SnAgLi2 (space group F-43m) by r2SCAN meta-GGA => net magnetic moment μ 0.00 μB/atom
Cs2Se2 (space group P-62m) by r2SCAN+rVV10 => net magnetic moment μ 0.00 μB/atom
SnCaLi2 (space group Fm-3m) by HSE06 hybrid DFT => net magnetic moment μ 0.00 μB/atom
V5Zr3N4 (space group Pmm2) by GGA-PBE => net magnetic moment μ 0.00 μB/atom
MnLi5N4 (space group I-42m) by r2SCAN meta-GGA => net magnetic moment μ 0.00 μB/atom
low-temperature Li3AsO4 by HSE06 hybrid DFT => net magnetic moment μ 0.00 μB/atom
NbRuSi (space group Ima2) by r2SCAN meta-GGA => net magnetic moment μ 0.00 μB/atom
Fe2Ba3O8 (space group C2) by r2SCAN meta-GGA (remark: the magnetic order is undecided) => net magnetic moment μ 0.00 μB/atom
ZrIrSb (space group F-43m) by GGA-PBE => net magnetic moment μ 0.00 μB/atom
CrKCl3 (space group Pbam) by r2SCAN+U => net magnetic moment μ 0.80 μB/atom
SnHfSe2S (space group Pnma) by HSE06+D3 => net magnetic moment μ 0.00 μB/atom
AuCuCs2Br6 (space group P4/mmm) by r2SCAN+rVV10 => net magnetic moment μ 0.00 μB/atom
BeGa2Se4 (space group I-4) by rev-vdW-DF2 => net magnetic moment μ 0.00 μB/atom
MnB2O4 (space group I-4) by r2SCAN meta-GGA => net magnetic moment μ 0.00 μB/atom
BaSO4 (space group Fm-3m) by HSE06 hybrid DFT => net magnetic moment μ 0.00 μB/atom
Si7O2N7H3 (space group P1) by GGA-PBEsol => net magnetic moment μ 0.00 μB/atom